{"formula": "ordered In0.75Ga0.25As", "sg": "No. 25", "xc": "SevenNet-0 (machine-learned potential)", "mean atomic volume [Å³/atom]": 28.1}